Hg2KCl5 in Immm was studied in r²SCAN, where its ΔH_f equals -1.03 eV per atom.